Simulation summary

Zn7MgSe8 in F-43m, substitutional W on the Zn site (W_Zn), an ordered alloy, on the 4b site with 4 Se neighbours at a mean 2.47 Å
functional: r2SCAN with HSE06 band edges
remark: a further charge may be stable
most positive stable charge state: 2 e
lower limit of the stable charge states: 0.00 e

α-cristobalite SiO2(101) slab bearing 4.9 single silanols (≡Si-OH) per square nanometer of surface, band of the antisymmetric Hf-Cl stretch of Cl bonded to Hf (one mode per cell) at the reacting site before the step O-HfCl3* + iPrOH → O-HfCl2(OiPr)* + HCl (earlier: HfCl4 binds at O-H and loses Cl as HCl), 1.6 nm² cell
functional: PBEsol
remark: such values missed their lab check in r2SCAN+rVV10; less sure, as it couples to atoms that were held
vibrational frequency in the harmonic approximation: 348 1/cm

glassy HfF4, ligand transfer F* + SiCl(CH3)3 → Cl* + SiF(CH3)3, which hands Cl to a top Hf atom (originally bonded to 6 F), 1.39 nm² cell
functional: r2SCAN+rVV10
remark: one site of one small amorphous model
qTS(F) of the reacting atom (Bader): -0.78 e
qTS(Hf) of the reacting atom (Bader): 2.85 e
qTS(Si) of the reacting atom (Bader): 2.90 e
qTS(Cl) of the reacting atom (Bader): -0.65 e

amorphous gallium zinc oxide with an atomic Ga:Zn ratio of 1:1, O atom (neighbours Ga at 1.92 Å (which has 4 O), Ga at 1.92 Å (4 O), Zn at 2.14 Å (4 O), Zn at 2.15 Å (5 O); 5.27 Å from the defect) at an O vacancy holding one H (charge 0; as H on metal; the missing O was bonded to 2 Ga and 1 Zn; nearest metals Ga at 1.9 Å, Ga at 2.0 Å, Zn at 3.4 Å, Ga at 3.7 Å and Ga at 3.7 Å)
functional: LAK on r2SCAN geometries
remark: not checked against measurements; a learned potential made the glass; this form is never the stable one in HSE06
¹⁷O a_iso: -78.6 MHz
¹⁷O hyperfine tensor eigenvalue closest to zero: -71.0 MHz
¹⁷O HFC tensor principal value of intermediate magnitude: -71.2 MHz
largest-magnitude principal component of the oxygen-17 hyperfine interaction: -93.7 MHz

zinc-blende boron arsenide, substitutional Mo on the B site (Mo_B), charge -1
functional: HSE06 (partly with r2SCAN force constants) + T-matrix
remark: not checked against measurements; from a small supercell, whose images affect the defect strongly
ν_res, lowest resonant scattering frequency of phonons, sharp or broad, from phase shifts: 3.1 THz

bare Au(111), ordered monolayer of the phosphonic acid C2H7O3P (R-PO(OH)2 → RPO3H* + ½ H2, R = ethyl), 4.58 molecules per nm², 1 per cell
functional: rev-vdW-DF2
remark: without the herringbone reconstruction
mean number of surface anchoring bonds: 2 per molecule
mean bond length between adsorbate O and surface Au: 2.27 angstrom

interstitial O at the asymmetric 35.4° grain boundary (1 -4 1)/(-11 -4 5) (Σ27) in fcc Ir, site ranked 16 of 123 from the most stable by a learned potential, 1.06 solute atoms per nm²
functional: r2SCAN + Landauer transport
remark: this method missed its lab check on pure metals' clean boundaries; the solute changed the boundary's structure
increase in resistance-area product over the clean boundary: -0.001 fΩ m²
resistance-area product: 0.621 fΩ m²
average reflection probability R for electrons incident from the (1 -4 1) grain: 56.3 %
average reflection probability R for electrons incident from the (-11 -4 5) grain: 55.4 %
specific Landauer conductance (per unit area): 0.8991 ×10¹⁵ S/m²

orthorhombic Hf0.5Zr0.5O2(100)/amorphous SiO2 stack, Hf atom (bonded to 7 O at 1.98 to 2.68 Å and 1 H at 2.04 Å; bonded to the added H; 0.8 Å into the orthorhombic Hf0.5Zr0.5O2 from the interface) at an O vacancy with added H (charge +1; 0.8 Å into the orthorhombic Hf0.5Zr0.5O2 from the interface) in a stack
functional: r2SCAN ΔSCF on HSE06 geometries
remark: atoms' shifts narrowly missed their lab check; one small model of the interface; the alloy is an ordered stand-in; the frozen core made Hf's shifts 21% too large in test molecules
hafnium 4f binding-energy shift relative to the mean line inside defect-free orthorhombic Hf0.5Zr0.5O2: 0.67 eV

amorphous indium gallium oxide with an atomic In:Ga ratio of 1:2, Ga atom (bonded to 5 O; 3.41 Å from the defect) at an O vacancy holding one H (charge +1; as H on metal; the missing O was bonded to 1 In and 3 Ga; nearest metals Ga at 1.9 Å, Ga at 1.9 Å, Ga at 2.2 Å, In at 2.3 Å and Ga at 3.4 Å)
functional: r2SCAN
remark: such values missed their lab check; a learned potential made the glass
⁷¹Ga quadrupole coupling constant (C_Q): -18.9 MHz
quadrupolar asymmetry parameter ηQ: 0.84

uncoated wurtzite-phase ZnO (10-10), ordered monolayer of the thiol C6H6S (R-SH → RS* + H*, R = phenyl, H* on a surface anion)
functional: rev-vdW-DF2
remark: this kind of calculation missed its lab check
packing density with the lowest energy per molecule among 2.39, 2.98 and 3.98: 2.39 molecules/nm²

interstitial O near the SiO2/Si0.75Ge0.25(001) interface, with the Si0.75Ge0.25 strained to Si, 0.1 Å into the Si0.75Ge0.25 from interface 1, bonded to 2 Si at charge 0, bonded to 2 Si at charge -2
functional: HSE06
remark: one site in one model; its rebonding leaves an atom further out short of a bond
total spin moment in charge state -1: 1 μB
minimum bond length at the O atom (O–Si bond), charge state -1: 1.606 angstrom
IAO charge of the O atom, charge state -1: -0.92 e
largest Hirshfeld atomic magnetic moment, on Si, in charge state -1: 0.50 μB

a-InGaZnO (In:Ga:Zn = 4:1:1), In atom (bonded to 5 O at 2.07 to 2.44 Å), defect-free, quenched sample 6
functional: r2SCAN
remark: such values missed their lab check, which had only other elements; a learned potential made the glass
¹¹⁵In NQCC (C_Q): 179 MHz
quadrupolar asymmetry parameter ηQ: 0.57

wurtzite GaN in P63mc, Al on Ga's site next to Ca on Ga's site, charge +1, spin 1, about C1 symmetry, nucleus: Ga with 4 N at 1.92 to 1.96 Å, 4.05 Å from the atom with the most spin
functional: DD-PBE0 on HSE06 geometries
⁶⁹Ga nuclear quadrupole coupling eQV_zz/h: 19.6 MHz
integrated spin magnetization in the atom's Voronoi volume: -0.007 electrons

monoclinic ZrO2 in P21/c, Pd on Zr's site, net spin 2 μB at charge +2 and 1 μB at charge +1, in a metastable form at charge +2
functional: HSE06
remark: the same atoms are lower as another defect; such values missed their lab check
effective vibrational quantum ħΩ at charge +2 along the generalized coordinate Q between charge states +2 and +1: 31 meV
lattice relaxation energy in charge state +1, starting from the relaxed structure of charge state +2: 1.21 eV
S (q = +1, from the q = +2 geometry): 29
effective vibrational quantum ħΩ at charge +1 along the generalized coordinate Q between charge states +2 and +1: 36 meV
emission linewidth at 0 K for electron capture by the +2 charge state: 0.56 eV

freestanding monolayer h-BN, one impact of a neutral 25 eV Ar atom, incident along the normal, on a line that passes 0.08 Å from N at the top and 1.38 Å from B at the top, slab at 0 K, depths below the host's highest atom, negative above it
functional: r2SCAN molecular dynamics
remark: one trajectory, not a mean
projectile depth d(t = 1.2 fs): -3.37 angstrom
projectile depth d(t = 7.1 fs): -2.72 angstrom
projectile depth d(t = 13 fs): -2.08 angstrom
projectile depth d(t = 20.6 fs): -1.41 angstrom
projectile depth d(t = 42.1 fs): -0.76 angstrom
projectile depth d(t = 82.1 fs): -0.97 angstrom

aqueous cleavage of the P-O bond of PO(OH)2-OPO(OH)2 (a cluster model of phosphosilicate glass) by F⁻, 3 further explicit waters, etchant at 1 mol/L, associative path
functional: ωB97M-V/C-PCM//B3LYP-D4
remark: this method missed its lab check
overall free-energy barrier ΔG‡ (25 °C, largest climb from the reactants or any earlier minimum): 88.6 kJ mol⁻¹
base-10 logarithm of the per-bond Eyring rate in s⁻¹ at 25 °C and an etchant concentration of 1 mol L⁻¹: -2.7

I in place of one Ru atom in the top plane of the Ru(10-11) surface, I relaxes off the site
functional: r2SCAN+rVV10 on rescaled rev-vdW-DF2 geometries
remark: the same calculation in rev-vdW-DF2 missed its lab check on pure metals; metastable, as the impurity lies lower away from the site
reaction energy for substituting I for Ru, consuming HI(g) and yielding ½ H2(g) and Ru(s): -1.72 eV
ΔE_seg (this site minus the equivalent site at 4.4 Å depth): -5.51 eV

Ta3N5 glass, reaction Ta-N + HBr → Ta-Br + H-N of one molecule with one Ta-N bond, at one 2.12 Å bond picked as typical, with the attacked Ta bonded to 6 N, and the leaving N to 4 Ta at angles of 88°, 99° and 171° to the bond
functional: r2SCAN+rVV10
remark: a learned potential made the glass; other bonds change too; leaves out any barrier to the bond's final parting
zero-point energy correction to the transition-state energy relative to the free gas and the empty glass: 0.04 eV

a 4-atom Mn cluster on hydroxylated monoclinic HfO2(-111), with 2.3 terminal OH and 2.3 bridging OH per nm², lowest heaped or upright form
functional: r2SCAN+rVV10
d_min(Mn-Mn) in the cluster: 2.54 angstrom
distance to the nearest surface O atom: 2.00 angstrom
Q_Bader of the cluster: 0.95 e
net spin magnetization of the cluster by Hirshfeld partitioning: 1.5 μB
cluster adhesion energy referenced to the unrelaxed gas-phase cluster in its supported shape (positive means bound): 4.28 eV

reaction Ti(N(CH3)2)3Cp(g) + 2/3 Si3H8(g) → TiSi2(s) + CpH(g) + 3 CH3NCH2(g) + 11/3 H2(g)
functional: CCSD(T) with measured sublimation enthalpies and rev-vdW-DF2's formation energy of the solid
change in enthalpy on reaction, ΔH, at 298 K: 3.13 eV

amorphous indium zinc oxide with an atomic In:Zn ratio of 5:1, O atom (neighbours In at 2.01 Å (which has 5 O), In at 2.08 Å (5 O), In at 2.09 Å (6 O)), defect-free, quenched sample 1, 1 eV broadening, energy scale calibrated to ZnO's measured peak
functional: r2SCAN with half a core hole
remark: such values missed their lab check; a learned potential made the glass
photon energy at which the O K-edge absorption cross section first reaches 0.25 Mb: 531.47 eV
O K-edge XAS centroid (528–548 eV): 538.41 eV
E_peak (O K-edge XAS, peak 1 of 3): 533.8 eV
O K-edge absorption peak energy (2nd of 3 peaks): 536.7 eV
energy position of peak 3 of 3 in the O K-edge absorption spectrum: 543.0 eV

the reaction CH3NCH2* → CH3NCH* + H* on Ni(111)
functional: harmonic transition-state theory on rev-vdW-DF2
remark: this method missed its lab check on barriers
lg(k_fwd/s⁻¹) at 200 °C: 11.9
lg(k_fwd/s⁻¹) at 300 °C: 12.1
lg(k_fwd/s⁻¹) at 400 °C: 12.3
log10 of the site-normalized backward rate constant in s⁻¹ at unit coverages, 300 °C: 7.0
log10 of the reactive uptake coefficient per gas-surface collision at T = 300 °C: 0.0

interstitially incorporated Mo in amorphous Sc2O3, charge +2, Fermi level at mid-gap, mean over cells' lowest sites
functional: DD-PBE0 on r2SCAN geometries
remark: not checked against measurements; a learned potential made the glass; charge or spin leaves the guest in some cells
E_sol vs. isolated Mo atom: -4.46 eV

silicon (110) passivated with hydrogen except at the sites involved, reaction Si(SiH3)4(g) → Si(SiH3)3* + SiH3* (dissociative adsorption) at two bonded surface atoms (bare Si and bare Si), 1.25 nm² cell
functional: RPBE//r2SCAN+rVV10
remark: not checked against measurements
pre-reaction adsorption energy (negative = energetically favorable): 0.37 eV
ΔE_rxn (separated reactants → product): -0.61 eV

the reaction CH2N(CH)CH2CH2N* → CHN(CH)CH2CH2N* + H* on Co/Si-terminated CoSi2(110)
functional: r2SCAN+rVV10//rev-vdW-DF2
remark: the same calculation in rev-vdW-DF2 missed its lab check
activation energy from the adsorbed reactant: 0.50 eV

the aqueous cleavage of the Si-N bond of SiF3-NHCH3 (a cluster model of SiCN) by HF2⁻, 3 further explicit waters, etchant at 1 mol/L, an alternative to the lowest path found, associative path
functional: PBE0-D3(BJ)/SMD//B3LYP-D4
remark: this method missed its lab check; ωB97M-V's Si-N barriers are far below those from measured etch rates
overall free-energy barrier ΔG‡ (25 °C, largest climb from the reactants or any earlier minimum): 59.7 kJ mol⁻¹

sapphire (alumina), Ge–Zr defect pair (Ge_Al–Zr_Al), charge +1, spin 1/2, about C3 symmetry, nucleus: O with 2 Al at 1.82 to 1.83 Å and 1 Zr at 2.08 Å, 2.34 Å from the atom with the most spin, mean of 3 alike
functional: HSE06
remark: this charge is never the stable one
¹⁷O isotropic hyperfine coupling constant: -72.9 MHz
A_dip(¹⁷O) (A∥ = A_iso + 2A_dip): -19.6 MHz
integrated spin magnetization in the atom's Voronoi volume: 0.121 electrons
s-orbital spin population in the atom's PAW sphere: 0.009 electrons
p-orbital spin population in the atom's PAW sphere: 0.093 electrons

unsupported 6-cation-layer (010) slab cleaved from ferroelectric o-Hf0.5Zr0.5O2 (Pca21), polar axis c, Hf and Zr in alternate planes, with 2 × (O added as a peroxide) on each face per 27 Å² cell
functional: r2SCAN+rVV10
remark: not checked against measurements
magnitude of the vacuum-level offset between the two faces: 1.17 eV

zirconium nitride in Fm-3m, in tension along [111], other stresses relaxed
functional: r2SCAN
lateral strain normal to both the tensile axis and [1-10] at 1% elongation: -0.3 %
lateral strain normal to both the tensile axis and [1-10] at 2.5% elongation: -0.7 %
lateral strain normal to both the tensile axis and [1-10] at 5% elongation: -1.3 %
lateral strain normal to both the tensile axis and [1-10] at 7.5% elongation: -1.9 %
lateral strain normal to both the tensile axis and [1-10] at 10% elongation: -2.4 %
lateral strain normal to both the tensile axis and [1-10] at 12.5% elongation: -2.8 %

gas-phase ligand exchange between Ta(CH3)3Cl2 and Zn(C2H5)2 to form Ta(C2H5)(CH3)3Cl and Zn(C2H5)Cl
functional: ωB97X-D3(BJ)
length of the new tantalum–carbon bond in the first reaction product: 2.15 angstrom
Ta–C Mayer bond order in the first product (new bond): 1.05
Hirshfeld partial charge on the Ta atom of the first product: 0.71 e
new Zn–Cl bond length in the second product: 2.11 angstrom
Zn–Cl Mayer bond order in the second product (new bond): 1.02
q(Zn) (Hirshfeld, second product): 0.50 e

monoclinic-phase ZrO2 (P21/c) with 6.25% of anion sites occupied by S, stress-free, Zr32O60S4 cell
functional: LDA
remark: not checked against measurements
energy relative to the polar o-phase (Pca2_1): -60.5 meV per formula unit

SrTiO3 glass, reaction Sr-O + NH3 → Sr-NH2 + H-O of one molecule with one Sr-O bond, at one 2.61 Å bond picked for a low product, with the attacked Sr bonded to 8 O, and the leaving O to 1 Ti and 3 Sr at angles of 87°, 104° and 159° to the bond
functional: r2SCAN+rVV10
remark: a learned potential made the glass; other bonds change too; the attacked bond doesn't fully break
zero-point energy correction to the transition-state energy relative to the free gas and the empty glass: 0.01 eV
reaction-energy zero-point correction ΔZPE (free gas and pristine glass as reference): 0.09 eV